Simulation summary

Q: What does DFT (PBE) give for C₃Si₅ (space group P3m1, No. 156) (remark: doubtful)?
A: The mixing energy relative to C and Si in the P63/mmc structure is 100.5 meV atom⁻¹.

Task: estimate the DFT (PBEsol) result for Si3C5 (space group P3m1) (remark: doubtful: it includes the strain energy of another functional's geometry).
Answer: mixing energy relative to C and Si in the P63/mmc structure 218.9 meV atom⁻¹